At the r2SCAN+rVV10//rev-vdW-DF2 level, cyclopentadienyl on CoSi2(110) with mixed Co–Si termination (lateral cell area: 1.62 nm²) (remark: not checked against measurements; the surface itself rearranges) shows an average formation energy per adsorbate at a coverage of 3.1 nm⁻², relative to gas-phase CH4 and H2 of 5.67 eV.

At the RPBE//rev-vdW-DF2 level, an adlayer of Cp on Si-terminated C49-TiSi2(021) (axes a < c < b) (1.9 nm² cell) (remark: not checked against measurements) shows an average formation energy per adsorbate at a coverage of 0.5 nm⁻², relative to gas-phase CH4 and H2 of 6.79 eV, an average formation energy per adsorbate at a coverage of 1.1 nm⁻², relative to gas-phase CH4 and H2 of 6.80 eV, an average formation energy per adsorbate at a coverage of 1.6 nm⁻², relative to gas-phase CH4 and H2 of 6.83 eV, an average formation energy per adsorbate at a coverage of 2.1 nm⁻², relative to gas-phase CH4 and H2 of 6.94 eV, an average formation energy per adsorbate at a coverage of 2.6 nm⁻², relative to gas-phase CH4 and H2 of 7.07 eV and an average formation energy per adsorbate at a coverage of 3.2 nm⁻², relative to gas-phase CH4 and H2 of 6.98 eV.

At the rev-vdW-DF2 level, an adlayer of atomic I on Si-terminated NbSi2(10-12) (1.53 nm² cell) (remark: not checked against measurements; the surface itself rearranges) shows a mean energy of formation per adsorbate from I2(g) at 6.5 per nm² of -1.49 eV and a mean energy of formation per adsorbate from I2(g) at 7.8 per nm² of -1.27 eV.

According to optB88-vdW//rev-vdW-DF2, CH3C/Mo5Si3(110) adlayer system with Si termination (lateral cell area: 1.01 nm²) (remark: not checked against measurements) has an average formation energy per adsorbate at a coverage of 9.9 nm⁻², relative to gas-phase CH4 and H2 of 2.17 eV.